Calculated properties

H/Si(100)-(2×1) at 1 ML coverage (one H on each dimerized Si), band of the Hf-N stretch of N bonded to two C and Hf (mixed with the rock of CH3 bonded to C; skeletal bend at N bonded to two C and Hf; 3 modes per cell) at the reacting site after the step Si-H* + Hf(NEtMe)4 → Si-Hf(NEtMe)3* + HNEtMe, 1.2 nm² surface cell by PBEsol (remark: not checked against measurements; the product may have lower forms) -> IR intensity per cell with the field normal to the surface 3.0 km/mol
a-SiO2 (4.1 OH/nm²), band of the skeletal bend at N bonded to two C and Hf (mixed with the skeletal bend at Hf bonded to five C, two N and O; one mode per cell) at the reacting site before the step O-H* + O-Hf(C5H5)(NMe2)2* → (O)2Hf(C5H5)(NMe2)* + HNMe2 (earlier: HfCp(NMe2)3 binds at O-H and loses NMe2 as HNMe2), 1.5 nm² surface cell by PBEsol (remark: not checked against measurements; one small patch, and a learned potential made the glass; less sure, as it couples to atoms that were held; rough, from few k-points) -> infrared band strength per cell, summed over the two in-plane axes 7.4 km/mol
AlN(10-10) with 1 ML NH2 atop surface Al and 1 ML H atop surface N (one per site), band of the rock of CH3 bonded to N (mixed with the rock of CH3 bonded to C; the 2nd highest in wavenumber of 3 such; 5 modes per cell) at the reacting site after the step N-H* + Hf(NEtMe)4 → N-Hf(NEtMe)3* + HNEtMe, 0.9 nm² surface cell by PBEsol (remark: not checked against measurements; the product may have lower forms) -> IR intensity per cell with the field normal to the surface 7.6 km/mol
Ge(100)-(2×1), with one H on each dimer atom, band of the rock of CH3 bonded to Si (mixed with the antisymmetric Si-C stretch of CH3 bonded to Si; the 3rd highest in wavenumber of 3 such; 3 modes per cell) at the reacting site after the step Ge-H* + SiMe3(NMe2) → Ge-SiMe3* + HNMe2, 1.3 nm² cell by r²SCAN+rVV10 (remark: not checked against measurements; this method's intensities are noisy on Si and Ge, and weak ones by twofold or more; the product may have lower forms) -> IR intensity per cell with the field normal to the surface 0.7 km/mol
NH2/NH-terminated β-Si3N4(0001) (6.0 NH2 nm⁻², 6.0 NH nm⁻²), band of the bend of NH bonded to two Si (mixed with the wag of NH2 bonded to Si; the lower in wavenumber of 2 such; 9 modes per cell), 1.5 nm² surface cell by rev-vdW-DF2 (remark: not checked against measurements) -> IR intensity per cell with the field normal to the surface 0.0 km/mol
GaN(0001), with OH on three in four of the top Ga atoms and H2O on the rest, band of the torsion of OH bonded to Ga (the 2nd highest in wavenumber of 4 such; 2 modes per cell), 1.0 nm² cell by rev-vdW-DF2 (remark: not checked against measurements; the slab has an unscreened polarization field) -> IR intensity per cell with the field normal to the surface 5.6 km/mol
(0001)-oriented α-Al2O3 with a hydroxylated surface (15.3 bridging OH sites/nm²), band of the bend of OH bonded to two Al (the 2nd highest in wavenumber of 3 such; 2 modes per cell) at the reacting site before the step O-H* + SiMe2(NMe2)2 → O-SiMe2(NMe2)* + HNMe2, 1.4 nm² surface cell by rev-vdW-DF2 (remark: not checked against measurements; less sure, as it couples to atoms that were held) -> IR intensity per cell with the field normal to the surface 4.7 km/mol
H-covered 4H-SiC(000-1) with bilayer steps, band of the antisymmetric deformation of SiH3 bonded to Si (2 modes per cell) at the reacting site after the step SiH2(g) + H* → SiH3* (at a surface Si atom at a step's edge; with very narrow terraces), 2.6 nm² cell by PBEsol (remark: not checked against measurements; the product may have lower forms) -> IR intensity per cell with the field normal to the surface 5.9 km/mol